Calculated properties

| crystal | symmetry | system | functional | remark | result |
|---|---|---|---|---|---|
| Rb₂Ni₂Ge₂O₇ | #162 | - | r2SCAN | - | largest local spin magnetic moment μ_spin 1.700 Bohr magnetons |
| Cs₂NiO₂ | #139 | - | LAK | - | largest local spin magnetic moment μ_spin 1.310 Bohr magnetons |
| SbFeO₃ | #160 | +1.5% uniaxial strain along [0001] | HSE06 | - | largest local spin magnetic moment μ_spin 4.135 Bohr magnetons |
| Sr₂TiMnO₆ | #123 | - | PBEsol | not the ground state | largest local spin magnetic moment μ_spin 2.320 Bohr magnetons |
| BaMn₂HfO₆ | #146 | - | r2SCAN | - | largest local spin magnetic moment μ_spin 4.430 Bohr magnetons |
| CeTe₃ | - | ultrathin sheet, +2% biaxial strain in its plane | LDA | - | largest local spin magnetic moment μ_spin 0.623 Bohr magnetons; E_strain 11.26 meV/atom; avg. in-plane σ2D (tension > 0) 3.779 N/m |
| YErV2O8 | I-4 | - | PBEsol | - | largest local spin magnetic moment μ_spin 2.869 Bohr magnetons |
| La2AlNiO6 | P4/mmm | -0.5% biaxial strain in the (001) plane | r2SCAN | doubtful | largest local spin magnetic moment μ_spin 0.465 Bohr magnetons |
| EuLu₂O₄ | #62 | - | PBE+U | - | largest local spin magnetic moment μ_spin 6.730 Bohr magnetons |
| VFeP₂S₆ | #5 | at 4 GPa | r2SCAN | - | largest local spin magnetic moment μ_spin 3.205 Bohr magnetons |
| VP₂O₇ | #4 | +2.4% biaxial strain in the (100) plane, other dimensions held | PBE | - | largest local spin magnetic moment μ_spin 0.799 Bohr magnetons; E_strain 4.443 meV/atom; mean in-plane normal stress in the tension-positive convention 2.795 GPa |
| Mn₅SbO₈ | #166 | - | r2SCAN | - | largest local spin magnetic moment μ_spin 4.460 Bohr magnetons |